Relaxed structures from a DFT study of interstitial He at the Si core of the 90° Shockley partial in SiC (F-43m)

They can include metastable forms and reference structures, such as a clean host or a free molecule. Learned potentials proposed many of the starting structures, and made any amorphous part.

The defect in the dipole's cell (C288HeSi288), relaxed in r2SCAN:
577
Lattice="15.0888 -15.1411 0.0158 16.9147 15.1411 -0.0209 0 0 12.3218" pbc="T T T"
Si 17.454 -12.284 0.012
C 12.054 -10.415 0.01
Si 13.836 -9.778 0.01
C 8.443 -7.881 0.017
C 13.824 -7.883 0.007
Si 15.609 -7.254 0.006
C 15.646 -5.363 0.005
C 20.928 -5.381 0.006
Si 22.7 -4.787 0.022
Si 6.593 -4.702 0.011
Si 17.434 -4.733 0.003
C 22.754 -2.901 0.024
C 27.844 -2.917 0.007
C 6.502 -2.813 0.009
C 12.208 -2.827 0.005
C 17.542 -2.844 0.001
Si 2.869 -2.195 0.012
Si 14.045 -2.195 0.004
C 2.607 -0.308 0.034
C 14.312 -0.312 0.006
Si 0.805 0.322 0.005
Si 6.025 0.364 0.029
C 16.284 2.213 -0.002
C 27.267 2.158 0.006
C 11.081 2.36 -0.005
Si 18.084 2.844 -0.005
Si 29.043 2.83 -0.006
Si 12.835 2.905 -0.002
C 18.155 4.734 0.001
C 23.549 4.683 0.029
C 12.871 4.769 0.005
Si 25.352 5.332 0.005
Si 14.632 5.38 0.002
Si 19.951 5.355 0.005
C 9.339 7.241 -0.003
C 14.637 7.257 0.006
C 19.965 7.253 0.002
Si 11.103 7.851 0.019
Si 16.4 7.889 0
Si 21.753 7.886 0.007
C 11.081 9.714 0.047
C 16.361 9.775 -0.004
C 21.725 9.786 -0.003
Si 12.826 10.355 0.006
Si 18.125 10.409 -0.007
C 18.026 12.298 -0.015
Si 14.469 12.908 -0.017
Si 10.964 0.521 0.146
Si 23.545 2.757 0.065
Si 24.523 -2.324 0.17
C 25.057 -0.5 0.606
Si 8.812 0.506 1.151
C 26.59 -0.493 1.316
C 9.405 -2.733 1.447
C 13.05 -12.935 1.547
C 14.737 -10.406 1.549
C 20.028 -10.365 1.532
Si 16.505 -9.771 1.548
C 11.131 -7.887 1.547
C 16.491 -7.884 1.545
C 21.775 -7.882 1.538
Si 12.931 -7.254 1.548
Si 18.262 -7.25 1.544
C 12.968 -5.353 1.548
C 18.293 -5.368 1.543
C 7.548 -5.297 1.547
Si 20.068 -4.753 1.545
Si 9.367 -4.662 1.506
Si 14.774 -4.729 1.546
C 20.152 -2.869 1.54
C 14.885 -2.836 1.549
Si 16.702 -2.203 1.54
Si 11.34 -2.149 1.524
C 22.174 -0.381 1.489
C 16.945 -0.317 1.528
Si 18.767 0.312 1.499
Si 30.171 0.312 1.512
C 3.255 2.229 1.535
C 13.653 2.222 1.541
C 18.964 2.2 1.529
C 8.45 2.32 1.463
Si 20.797 2.805 1.534
Si 4.977 2.906 1.518
Si 15.43 2.851 1.54
Si 10.201 2.951 1.526
C 15.497 4.738 1.542
C 20.847 4.71 1.543
C 26.244 4.667 1.539
C 10.22 4.798 1.539
Si 6.695 5.402 1.508
Si 11.99 5.382 1.544
Si 17.276 5.369 1.541
C 17.29 7.26 1.541
C 22.667 7.253 1.549
Si 13.747 7.873 1.547
Si 19.07 7.891 1.541
C 13.713 9.75 1.549
C 19.038 9.787 1.536
Si 15.461 10.395 1.537
Si 20.817 10.43 1.536
C 15.368 12.28 1.524
Si 17.106 12.93 1.524
C 16.883 14.821 1.52
Si 14.812 -12.295 1.551
Si 11.131 -9.804 1.552
Si 23.546 -7.294 1.55
Si 7.544 -7.231 1.559
C 23.542 -5.446 1.559
Si 25.291 -4.839 1.625
C 3.816 -2.815 1.557
Si 21.926 -2.272 1.554
Si 26.965 -2.329 1.555
Si 5.597 -2.143 1.572
C 5.313 -0.257 1.621
C 11.77 -0.296 1.598
Si 3.468 0.343 1.568
Si 13.515 0.33 1.56
Si 26.269 2.728 1.552
Si 22.655 5.329 1.568
C 11.989 7.244 1.556
C 25.263 -2.995 1.715
C 24.385 2.108 1.657
Si 23.922 0.233 1.869
C 9.095 -0.274 2.887
Si 8.601 -2.1 3.02
C 29.276 -0.336 3.011
Si 21.344 0.269 3.019
Si 27.4 0.265 2.964
Si 7.578 2.947 3.012
C 7.579 4.801 3.042
C 15.712 -12.926 3.09
Si 17.461 -12.286 3.093
C 12.05 -10.422 3.089
C 17.393 -10.402 3.087
Si 13.834 -9.782 3.088
Si 19.148 -9.76 3.082
C 8.442 -7.882 3.096
C 13.824 -7.887 3.086
C 19.131 -7.887 3.083
Si 15.608 -7.256 3.085
Si 20.895 -7.274 3.08
Si 10.237 -7.23 3.084
C 15.647 -5.366 3.084
C 20.904 -5.416 3.085
C 10.257 -5.301 3.07
Si 22.67 -4.846 3.092
Si 12.081 -4.703 3.086
Si 17.433 -4.735 3.083
Si 6.651 -4.635 3.093
C 22.677 -3.02 3.089
C 27.847 -2.903 3.102
C 12.165 -2.804 3.095
C 17.539 -2.847 3.081
C 6.643 -2.666 3.091
Si 2.861 -2.198 3.09
Si 14.028 -2.19 3.09
Si 19.329 -2.223 3.077
C 2.615 -0.307 3.091
C 14.305 -0.307 3.114
C 19.551 -0.335 3.057
Si 0.817 0.323 3.072
Si 10.866 0.349 3.094
Si 16.111 0.324 3.087
C 11.016 2.239 3.06
C 16.289 2.213 3.079
C 21.66 2.157 3.097
C 27.242 2.164 3.065
C 5.821 2.352 3.068
Si 18.09 2.842 3.074
Si 29.031 2.819 3.061
Si 12.792 2.855 3.076
C 12.847 4.736 3.083
C 18.16 4.736 3.078
C 23.547 4.683 3.129
Si 25.352 5.329 3.087
Si 9.342 5.4 3.074
Si 14.619 5.363 3.082
Si 19.957 5.359 3.082
C 14.628 7.245 3.085
C 9.338 7.253 3.083
C 19.977 7.265 3.08
Si 11.107 7.847 3.102
Si 16.395 7.882 3.081
Si 21.771 7.906 3.085
C 11.09 9.699 3.129
C 16.358 9.77 3.077
C 21.761 9.83 3.075
Si 12.826 10.358 3.095
Si 18.122 10.406 3.074
C 18.021 12.295 3.065
Si 14.463 12.917 3.056
Si 6.009 0.501 3.215
Si 23.534 2.758 3.186
Si 24.358 -2.348 3.267
C 23.846 -0.514 3.731
Si 8.106 0.51 4.247
C 22.308 -0.502 4.404
C 26.733 -0.38 4.548
C 8.437 2.32 4.548
C 13.036 -12.938 4.623
Si 14.806 -12.3 4.628
C 14.733 -10.41 4.629
C 20.028 -10.363 4.63
Si 11.149 -9.78 4.629
Si 16.503 -9.774 4.627
C 11.14 -7.872 4.623
C 16.489 -7.887 4.626
C 21.777 -7.88 4.621
Si 18.259 -7.254 4.622
Si 23.546 -7.284 4.638
Si 7.544 -7.23 4.637
Si 12.936 -7.248 4.625
C 12.973 -5.351 4.621
C 18.288 -5.376 4.624
C 23.544 -5.429 4.645
C 7.549 -5.299 4.633
Si 20.062 -4.767 4.623
Si 9.364 -4.661 4.622
Si 14.777 -4.73 4.623
C 20.138 -2.893 4.62
C 3.805 -2.831 4.624
C 14.888 -2.841 4.623
C 9.402 -2.732 4.619
Si 21.909 -2.329 4.611
Si 26.959 -2.272 4.632
Si 16.702 -2.204 4.621
Si 5.573 -2.143 4.629
C 16.945 -0.318 4.621
Si 3.415 0.335 4.647
Si 13.44 0.341 4.647
Si 18.747 0.315 4.603
Si 30.15 0.309 4.571
C 3.252 2.229 4.622
C 13.637 2.222 4.621
C 18.951 2.205 4.617
Si 15.425 2.847 4.617
Si 20.777 2.82 4.621
Si 26.339 2.808 4.637
Si 4.977 2.91 4.62
Si 10.194 2.901 4.599
C 15.494 4.735 4.621
C 20.841 4.721 4.627
C 26.279 4.712 4.622
C 10.215 4.767 4.609
Si 22.648 5.342 4.649
Si 6.698 5.4 4.593
Si 11.983 5.37 4.626
Si 17.275 5.365 4.619
C 11.986 7.235 4.638
C 17.289 7.256 4.62
C 22.664 7.261 4.63
Si 13.747 7.867 4.627
Si 19.069 7.887 4.62
C 13.715 9.741 4.628
C 19.035 9.78 4.614
Si 15.46 10.396 4.616
Si 20.814 10.423 4.614
C 15.367 12.286 4.603
Si 17.106 12.932 4.603
C 16.884 14.824 4.585
Si 25.3 -4.827 4.684
C 25.278 -2.975 4.74
Si 11.296 -2.152 4.651
C 5.16 -0.281 4.683
C 11.577 -0.268 4.696
C 24.558 2.142 4.741
Si 24.989 0.259 4.954
C 7.825 -0.282 5.961
Si 21.517 0.26 6.048
C 10.272 -5.326 6.15
Si 8.319 -2.135 6.094
C 19.64 -0.338 6.101
C 29.358 -0.339 6.127
Si 27.566 0.264 6.082
C 21.692 2.159 6.138
C 5.872 2.258 6.145
Si 7.587 2.933 6.102
C 7.578 4.79 6.128
Si 9.344 5.386 6.148
C 18.028 12.298 6.146
Si 14.469 12.907 6.144
C 15.706 -12.926 6.17
Si 17.455 -12.284 6.172
C 12.054 -10.415 6.171
C 17.393 -10.397 6.168
Si 13.836 -9.778 6.17
Si 19.146 -9.742 6.162
C 8.443 -7.879 6.177
C 13.824 -7.883 6.166
C 19.136 -7.869 6.163
Si 15.609 -7.254 6.166
Si 20.906 -7.255 6.161
Si 10.242 -7.239 6.164
C 15.647 -5.364 6.165
C 20.928 -5.381 6.167
Si 22.7 -4.787 6.183
Si 6.6 -4.693 6.172
Si 12.091 -4.715 6.161
Si 17.434 -4.734 6.163
C 22.754 -2.901 6.185
C 27.844 -2.917 6.168
C 6.523 -2.802 6.168
C 12.197 -2.823 6.16
C 17.542 -2.845 6.16
Si 2.871 -2.195 6.172
Si 14.037 -2.197 6.162
Si 19.34 -2.221 6.152
C 2.61 -0.308 6.192
C 14.298 -0.313 6.163
Si 0.806 0.322 6.164
Si 16.098 0.324 6.151
Si 6.048 0.363 6.177
C 16.28 2.212 6.158
C 27.267 2.158 6.166
C 11.071 2.346 6.155
Si 18.082 2.844 6.155
Si 23.545 2.757 6.226
Si 29.042 2.83 6.154
Si 12.825 2.898 6.161
C 18.154 4.734 6.162
C 23.55 4.684 6.189
C 12.867 4.764 6.167
Si 25.352 5.333 6.165
Si 14.629 5.378 6.164
Si 19.951 5.356 6.166
C 9.339 7.241 6.158
C 14.636 7.255 6.167
C 19.967 7.254 6.163
Si 11.103 7.851 6.18
Si 16.4 7.888 6.161
Si 21.756 7.889 6.168
C 11.081 9.714 6.208
C 16.362 9.775 6.157
C 21.73 9.791 6.157
Si 12.826 10.355 6.166
Si 18.126 10.409 6.154
Si 24.523 -2.324 6.331
Si 10.916 0.5 6.301
C 25.057 -0.5 6.767
Si 8.814 0.503 7.331
C 26.59 -0.493 7.477
C 9.412 -2.73 7.611
C 8.448 2.319 7.627
C 13.051 -12.935 7.707
Si 14.812 -12.295 7.711
C 14.737 -10.406 7.709
C 20.028 -10.364 7.69
Si 11.132 -9.804 7.712
Si 16.505 -9.771 7.708
C 11.131 -7.888 7.706
C 16.491 -7.884 7.706
C 21.775 -7.882 7.698
Si 12.931 -7.255 7.707
Si 18.262 -7.25 7.705
Si 23.546 -7.294 7.711
Si 7.545 -7.229 7.72
C 12.969 -5.354 7.706
C 18.293 -5.369 7.704
C 23.542 -5.446 7.72
C 7.55 -5.295 7.709
Si 20.068 -4.753 7.706
Si 9.369 -4.66 7.669
Si 14.775 -4.73 7.705
C 20.152 -2.869 7.7
C 3.821 -2.813 7.716
C 14.886 -2.837 7.705
Si 21.926 -2.272 7.714
Si 26.965 -2.329 7.716
Si 11.342 -2.151 7.687
Si 16.702 -2.203 7.698
Si 5.606 -2.144 7.73
C 22.174 -0.381 7.65
C 16.946 -0.317 7.684
Si 3.473 0.344 7.722
Si 13.508 0.329 7.72
Si 18.768 0.312 7.657
Si 30.171 0.312 7.672
C 3.256 2.23 7.693
C 13.65 2.221 7.702
C 18.964 2.2 7.688
Si 26.269 2.728 7.713
Si 20.797 2.806 7.694
Si 4.977 2.908 7.675
Si 10.2 2.947 7.687
Si 15.428 2.851 7.701
C 15.496 4.737 7.703
C 20.848 4.711 7.704
C 26.244 4.667 7.7
C 10.219 4.795 7.7
Si 22.655 5.33 7.728
Si 6.695 5.403 7.667
Si 11.989 5.381 7.706
Si 17.276 5.369 7.702
C 11.988 7.243 7.718
C 17.29 7.26 7.702
C 22.667 7.254 7.71
Si 13.747 7.873 7.708
Si 19.071 7.891 7.701
C 13.713 9.749 7.71
C 19.039 9.787 7.697
Si 15.461 10.395 7.697
Si 20.819 10.431 7.696
C 15.368 12.28 7.685
Si 17.106 12.93 7.684
C 16.883 14.822 7.679
Si 25.291 -4.839 7.786
C 5.327 -0.257 7.77
C 11.761 -0.299 7.752
C 24.385 2.108 7.817
C 25.263 -2.995 7.876
Si 23.921 0.233 8.03
C 9.083 -0.267 9.063
Si 27.401 0.265 9.124
C 15.712 -12.926 9.25
C 12.05 -10.422 9.249
C 17.394 -10.402 9.248
Si 13.834 -9.782 9.248
Si 19.148 -9.759 9.242
C 13.824 -7.887 9.247
C 19.131 -7.887 9.243
Si 15.608 -7.256 9.246
Si 20.895 -7.274 9.241
Si 10.238 -7.233 9.243
C 15.647 -5.366 9.245
C 20.904 -5.416 9.246
C 10.26 -5.308 9.229
Si 12.085 -4.709 9.245
Si 17.433 -4.735 9.244
C 12.18 -2.811 9.249
C 17.538 -2.847 9.24
Si 2.862 -2.197 9.249
Si 14.038 -2.189 9.247
Si 19.329 -2.223 9.238
Si 8.599 -2.109 9.186
C 2.617 -0.306 9.247
C 19.551 -0.334 9.216
C 29.276 -0.336 9.172
Si 0.818 0.323 9.231
Si 16.118 0.324 9.242
Si 21.344 0.269 9.179
C 11.018 2.241 9.223
C 16.292 2.213 9.237
C 27.243 2.164 9.226
C 5.813 2.359 9.228
Si 18.091 2.842 9.233
Si 29.031 2.819 9.221
Si 12.795 2.857 9.239
Si 7.573 2.95 9.174
C 12.848 4.737 9.245
C 18.161 4.736 9.239
C 7.577 4.803 9.203
Si 25.352 5.328 9.247
Si 9.341 5.399 9.235
Si 14.62 5.364 9.243
Si 19.958 5.359 9.243
C 14.629 7.245 9.246
C 9.338 7.252 9.244
C 19.977 7.265 9.241
Si 16.396 7.883 9.242
Si 21.771 7.905 9.246
C 16.358 9.77 9.238
C 21.76 9.829 9.237
Si 18.122 10.407 9.235
C 18.022 12.296 9.225
Si 14.463 12.917 9.217
Si 17.461 -12.286 9.253
C 8.442 -7.884 9.257
Si 22.67 -4.846 9.253
Si 6.65 -4.638 9.255
C 22.677 -3.02 9.25
C 27.847 -2.903 9.263
C 6.641 -2.669 9.254
C 14.319 -0.307 9.264
Si 10.882 0.353 9.258
C 21.66 2.157 9.257
Si 23.534 2.758 9.346
C 23.546 4.682 9.29
Si 11.106 7.847 9.263
C 11.09 9.699 9.29
Si 12.826 10.358 9.255
Si 24.358 -2.348 9.428
Si 5.986 0.508 9.37
C 23.846 -0.514 9.892
Si 8.051 0.525 10.397
C 22.307 -0.502 10.565
C 26.733 -0.38 10.709
Si 30.15 0.309 10.732
C 8.431 2.322 10.711
C 16.885 14.824 10.745
C 13.036 -12.938 10.784
Si 14.806 -12.3 10.789
C 14.733 -10.409 10.79
C 20.027 -10.361 10.792
Si 11.15 -9.781 10.79
Si 16.503 -9.774 10.788
C 11.141 -7.874 10.784
C 16.488 -7.887 10.787
C 21.777 -7.88 10.782
Si 18.259 -7.254 10.784
Si 23.546 -7.284 10.799
Si 7.541 -7.235 10.798
Si 12.936 -7.249 10.786
C 12.974 -5.353 10.783
C 18.288 -5.375 10.785
C 23.544 -5.429 10.806
C 7.544 -5.307 10.794
Si 20.061 -4.767 10.784
Si 25.3 -4.827 10.845
Si 9.362 -4.676 10.78
Si 14.778 -4.729 10.785
C 20.137 -2.893 10.782
C 3.8 -2.832 10.784
C 9.398 -2.769 10.778
C 14.891 -2.84 10.784
Si 21.908 -2.328 10.772
Si 26.959 -2.272 10.793
Si 11.336 -2.168 10.805
Si 16.704 -2.203 10.782
Si 5.565 -2.143 10.789
C 5.148 -0.281 10.844
C 16.947 -0.317 10.781
Si 3.407 0.335 10.808
Si 13.47 0.342 10.801
Si 18.748 0.316 10.763
C 3.248 2.23 10.784
C 13.649 2.226 10.781
C 18.952 2.206 10.778
Si 20.777 2.82 10.782
Si 26.339 2.807 10.798
Si 4.972 2.913 10.782
Si 10.192 2.9 10.759
Si 15.431 2.85 10.777
C 15.497 4.737 10.782
C 20.84 4.72 10.788
C 26.279 4.712 10.783
C 10.214 4.766 10.77
Si 22.647 5.34 10.81
Si 6.697 5.401 10.755
Si 11.983 5.37 10.787
Si 17.277 5.367 10.78
C 11.986 7.235 10.799
C 17.289 7.257 10.781
C 22.663 7.257 10.791
Si 13.747 7.867 10.788
Si 19.069 7.886 10.781
C 13.715 9.741 10.789
C 19.034 9.78 10.774
Si 15.46 10.396 10.777
Si 20.811 10.421 10.775
C 15.367 12.286 10.763
Si 17.107 12.932 10.763
C 25.278 -2.975 10.901
C 11.652 -0.257 10.853
C 24.558 2.142 10.902
Si 24.989 0.259 11.115
He 9.631 -0.678 11.206
C 7.772 -0.277 12.137
Si 21.516 0.26 12.21
Si 27.566 0.264 12.243
C 15.705 -12.926 12.332
C 17.393 -10.397 12.33
Si 19.146 -9.742 12.325
C 19.136 -7.869 12.325
Si 20.906 -7.254 12.323
Si 10.242 -7.242 12.326
C 10.273 -5.332 12.312
Si 12.092 -4.719 12.324
Si 8.285 -2.159 12.262
Si 19.34 -2.22 12.314
C 19.639 -0.337 12.264
C 29.359 -0.339 12.287
Si 16.105 0.324 12.315
C 21.692 2.158 12.299
C 5.865 2.26 12.308
Si 7.582 2.935 12.265
C 7.576 4.791 12.289
Si 9.342 5.387 12.309
